Calculated properties

Calculations on a single Mo adatom on one layer of pseudomorphic Ru on Cu(111) with transition-state theory on PBEsol (remark: not checked against measurements; a lower route may have been missed; the adatom is partly embedded, or the surface buckles under it; the added element's arrangement is assumed; the prefactor is assumed, and may be tenfold off) yield a site-to-site jump frequency per path along the easiest direction at 25 °C of 220 s⁻¹, a site-to-site jump frequency per path along the easiest direction at 100 °C of 35000 s⁻¹, a site-to-site jump frequency per path along the easiest direction at 250 °C of 1.2e+07 s⁻¹ and a site-to-site jump frequency per path along the easiest direction at 400 °C of 3.3e+08 s⁻¹. Calculations on a single W adatom on W(110) with 25% of the surface-layer atoms replaced by Cu with transition-state theory on RPBE with r2SCAN+rVV10's prefactor (remark: not checked against measurements; the added element's arrangement is assumed) yield a site-to-site jump frequency per path along the easiest direction at 25 °C of 4.8e-10 s⁻¹, a site-to-site jump frequency per path along the easiest direction at 100 °C of 1.1e-05 s⁻¹, a site-to-site jump frequency per path along the easiest direction at 250 °C of 1.1 s⁻¹ and a site-to-site jump frequency per path along the easiest direction at 400 °C of 610 s⁻¹. Calculations on a Co adatom on bare RuAl(110) with transition-state theory on RPBE with rev-vdW-DF2's prefactor (remark: the same calculation in r2SCAN+rVV10 missed its lab check on barriers) yield a site-to-site jump frequency per path along the easiest direction at 25 °C of 250 s⁻¹, a site-to-site jump frequency per path along the easiest direction at 100 °C of 26000 s⁻¹, a site-to-site jump frequency per path along the easiest direction at 250 °C of 5e+06 s⁻¹ and a site-to-site jump frequency per path along the easiest direction at 400 °C of 9.4e+07 s⁻¹. With transition-state theory on r2SCAN+rVV10, we obtain for a single Pd adatom on Ta(110) (remark: this method missed its lab check on barriers) a site-to-site jump frequency per path along the easiest direction at 25 °C of 2300 s⁻¹, a site-to-site jump frequency per path along the easiest direction at 100 °C of 130000 s⁻¹, a site-to-site jump frequency per path along the easiest direction at 250 °C of 1.4e+07 s⁻¹ and a site-to-site jump frequency per path along the easiest direction at 400 °C of 1.8e+08 s⁻¹. Calculations on a single Hf atom adsorbed on Co(0001) with transition-state theory on r2SCAN+rVV10 with RPBE's prefactor (remark: this method missed its lab check on barriers; only a scale, as the barrier is under 3 kT) yield a site-to-site jump frequency per path along the easiest direction at 400 °C of 9.4e+10 s⁻¹. With transition-state theory on PBEsol with r2SCAN+rVV10's prefactor, we obtain for an isolated W adatom on Mo(110) with 25% In in the top layer (remark: not checked against measurements; the added element's arrangement is assumed) a site-to-site jump frequency per path along the easiest direction at 25 °C of 1e-25 s⁻¹, a site-to-site jump frequency per path along the easiest direction at 100 °C of 4.4e-18 s⁻¹, a site-to-site jump frequency per path along the easiest direction at 250 °C of 2.1e-09 s⁻¹ and a site-to-site jump frequency per path along the easiest direction at 400 °C of 0.00014 s⁻¹. Calculations on an adsorbed Mo monomer on ML 1T-SnS$_{2}$ with transition-state theory on HSE06//r2SCAN+rVV10 (remark: the same calculation in r2SCAN+rVV10 missed its lab check on barriers; functionals disagree on its spin; the prefactor is assumed, and may be tenfold off) yield a site-to-site jump frequency per path along the easiest direction at 25 °C of 1.1e-18 s⁻¹, a site-to-site jump frequency per path along the easiest direction at 100 °C of 2e-12 s⁻¹, a site-to-site jump frequency per path along the easiest direction at 250 °C of 3.2e-05 s⁻¹ and a site-to-site jump frequency per path along the easiest direction at 400 °C of 0.33 s⁻¹. Calculations on a single Mo adatom on Ru(0001) with Ta in a quarter of its top layer with transition-state theory on r2SCAN+rVV10 (remark: not checked against measurements; the added element's arrangement is assumed) yield a site-to-site jump frequency per path along the easiest direction at 25 °C of 3.2e-13 s⁻¹, a site-to-site jump frequency per path along the easiest direction at 100 °C of 3.4e-08 s⁻¹, a site-to-site jump frequency per path along the easiest direction at 250 °C of 0.019 s⁻¹ and a site-to-site jump frequency per path along the easiest direction at 400 °C of 28 s⁻¹. With transition-state theory on RPBE with r2SCAN+rVV10's prefactor, we obtain for a lone Ir adatom on Ir(111) strained biaxially by +1.5% (remark: not checked against measurements) a site-to-site jump frequency per path along the easiest direction at 25 °C of 9300 s⁻¹, a site-to-site jump frequency per path along the easiest direction at 100 °C of 480000 s⁻¹, a site-to-site jump frequency per path along the easiest direction at 250 °C of 4.2e+07 s⁻¹ and a site-to-site jump frequency per path along the easiest direction at 400 °C of 5.1e+08 s⁻¹. Calculations on a single P adatom on Ni(111) with transition-state theory on RPBE (remark: the same calculation in r2SCAN+rVV10 missed its lab check on barriers) yield a site-to-site jump frequency per path along the easiest direction at 25 °C of 1.1e+10 s⁻¹, a site-to-site jump frequency per path along the easiest direction at 100 °C of 3.6e+10 s⁻¹ and a site-to-site jump frequency per path along the easiest direction at 250 °C of 1.4e+11 s⁻¹. With transition-state theory on rev-vdW-DF2, we obtain for a single Ru adatom on bare β-Mo2N(001) (remark: the same calculation in r2SCAN+rVV10 missed its lab check on barriers) a site-to-site jump frequency per path along the easiest direction at 25 °C of 0.0055 s⁻¹, a site-to-site jump frequency per path along the easiest direction at 100 °C of 4.5 s⁻¹, a site-to-site jump frequency per path along the easiest direction at 250 °C of 9300 s⁻¹ and a site-to-site jump frequency per path along the easiest direction at 400 °C of 640000 s⁻¹. Calculations on a single Os adatom supported on a MoS$_{2}$ monolayer sheet with transition-state theory on HSE06//r2SCAN+rVV10 with r2SCAN+rVV10's prefactor (remark: the same calculation in r2SCAN+rVV10 missed its lab check on barriers) yield a site-to-site jump frequency per path along the easiest direction at 25 °C of 1e-10 s⁻¹, a site-to-site jump frequency per path along the easiest direction at 100 °C of 5e-06 s⁻¹, a site-to-site jump frequency per path along the easiest direction at 250 °C of 1.1 s⁻¹ and a site-to-site jump frequency per path along the easiest direction at 400 °C of 980 s⁻¹. Calculations on a single Rh adatom on bare MgO(100) with transition-state theory on HSE06//r2SCAN+rVV10 with r2SCAN+rVV10's prefactor (remark: the same calculation in r2SCAN+rVV10 missed its lab check on barriers; only a scale, as the barrier is under 3 kT) yield a site-to-site jump frequency per path along the easiest direction at 250 °C of 4.5e+10 s⁻¹ and a site-to-site jump frequency per path along the easiest direction at 400 °C of 8.5e+10 s⁻¹. Calculations on a single Bi atom adsorbed on Ag(111) with transition-state theory on RPBE with r2SCAN+rVV10's prefactor (remark: the same calculation in r2SCAN+rVV10 missed its lab check on barriers; only a scale, as the barrier is under 3 kT) yield a site-to-site jump frequency per path along the easiest direction at 25 °C of 2e+11 s⁻¹, a site-to-site jump frequency per path along the easiest direction at 100 °C of 2.8e+11 s⁻¹, a site-to-site jump frequency per path along the easiest direction at 250 °C of 4.2e+11 s⁻¹ and a site-to-site jump frequency per path along the easiest direction at 400 °C of 5.3e+11 s⁻¹. With transition-state theory on rev-vdW-DF2 with r2SCAN+rVV10's prefactor, we obtain for an individual Ag adatom on the (2×1) reconstruction of Si(100) with all dimer atoms singly H-terminated (remark: the same calculation in r2SCAN+rVV10 missed its lab check on barriers; it lies within the top layers, so is no ordinary adatom) a site-to-site jump frequency per path along the easiest direction at 25 °C of 3.3e+10 s⁻¹. Calculations on a Pt adatom on bare TiN(100) with transition-state theory on RPBE with r2SCAN+rVV10's prefactor (remark: the same calculation in r2SCAN+rVV10 missed its lab check on barriers; the program warned about an electronic state; only a scale, as the barrier is under 3 kT) yield a site-to-site jump frequency per path along the easiest direction at 400 °C of 9.5e+10 s⁻¹. With transition-state theory on rev-vdW-DF2 with r2SCAN+rVV10's prefactor, we obtain for an Ir adatom on bare GaN(10$\bar{1}$0) (remark: the same calculation in r2SCAN+rVV10 missed its lab check on barriers; assumes that the spin changes freely along the path) a site-to-site jump frequency per path along the easiest direction at 25 °C of 0.026 s⁻¹, a site-to-site jump frequency per path along the easiest direction at 100 °C of 19 s⁻¹, a site-to-site jump frequency per path along the easiest direction at 250 °C of 34000 s⁻¹ and a site-to-site jump frequency per path along the easiest direction at 400 °C of 2.2e+06 s⁻¹. Calculations on a single Ti atom adsorbed on Pt(111) with transition-state theory on r2SCAN+rVV10 (remark: this method missed its lab check on barriers; the program warned about an electronic state) yield a site-to-site jump frequency per path along the easiest direction at 25 °C of 3.1e+08 s⁻¹, a site-to-site jump frequency per path along the easiest direction at 100 °C of 2.1e+09 s⁻¹, a site-to-site jump frequency per path along the easiest direction at 250 °C of 1.8e+10 s⁻¹ and a site-to-site jump frequency per path along the easiest direction at 400 °C of 6.1e+10 s⁻¹. With transition-state theory on PBEsol, we obtain for an isolated Mo adatom on Rh(111) under 3% biaxial tensile strain (remark: not checked against measurements) a site-to-site jump frequency per path along the easiest direction at 25 °C of 19000 s⁻¹, a site-to-site jump frequency per path along the easiest direction at 100 °C of 890000 s⁻¹, a site-to-site jump frequency per path along the easiest direction at 250 °C of 6.9e+07 s⁻¹ and a site-to-site jump frequency per path along the easiest direction at 400 °C of 7.7e+08 s⁻¹. With transition-state theory on PBEsol, we obtain for an isolated Cu adatom on Ti(0001) under 3% biaxial tensile strain (remark: not checked against measurements; only a scale, as the barrier is under 3 kT) a site-to-site jump frequency per path along the easiest direction at 25 °C of 5.1e+11 s⁻¹, a site-to-site jump frequency per path along the easiest direction at 100 °C of 6.8e+11 s⁻¹, a site-to-site jump frequency per path along the easiest direction at 250 °C of 9.5e+11 s⁻¹ and a site-to-site jump frequency per path along the easiest direction at 400 °C of 1.1e+12 s⁻¹. Calculations on a single Cu atom adsorbed on Al(110) with transition-state theory on RPBE with r2SCAN+rVV10's prefactor (remark: the same calculation in r2SCAN+rVV10 missed its lab check on barriers; the adatom is metastable, as it's lower once it enters or rearranges the surface) yield a site-to-site jump frequency per path along the easiest direction at 25 °C of 25000 s⁻¹, a site-to-site jump frequency per path along the easiest direction at 100 °C of 1.1e+06 s⁻¹, a site-to-site jump frequency per path along the easiest direction at 250 °C of 8.2e+07 s⁻¹ and a site-to-site jump frequency per path along the easiest direction at 400 °C of 8.9e+08 s⁻¹. With transition-state theory on PBEsol with r2SCAN+rVV10's prefactor, we obtain for a Cu adatom on bare AlN(10$\bar{1}$0) (remark: the same calculation in r2SCAN+rVV10 missed its lab check on barriers) a site-to-site jump frequency per path along the easiest direction at 25 °C of 39000 s⁻¹, a site-to-site jump frequency per path along the easiest direction at 100 °C of 1.6e+06 s⁻¹, a site-to-site jump frequency per path along the easiest direction at 250 °C of 1.1e+08 s⁻¹ and a site-to-site jump frequency per path along the easiest direction at 400 °C of 1.2e+09 s⁻¹. With transition-state theory on rev-vdW-DF2 with r2SCAN+rVV10's prefactor, we obtain for an adsorbed Mn monomer on ML 1T-HfS$_{2}$ (remark: the same calculation in r2SCAN+rVV10 missed its lab check on barriers) a site-to-site jump frequency per path along the easiest direction at 25 °C of 8.7 s⁻¹, a site-to-site jump frequency per path along the easiest direction at 100 °C of 1900 s⁻¹, a site-to-site jump frequency per path along the easiest direction at 250 °C of 920000 s⁻¹ and a site-to-site jump frequency per path along the easiest direction at 400 °C of 2.8e+07 s⁻¹. Calculations on an individual Nb adatom on the bare Ta-terminated (0001) face of θ-phase TaN with transition-state theory on rev-vdW-DF2 (remark: the same calculation in r2SCAN+rVV10 missed its lab check on barriers) yield a site-to-site jump frequency per path along the easiest direction at 25 °C of 6.5e+09 s⁻¹, a site-to-site jump frequency per path along the easiest direction at 100 °C of 2e+10 s⁻¹ and a site-to-site jump frequency per path along the easiest direction at 250 °C of 7e+10 s⁻¹.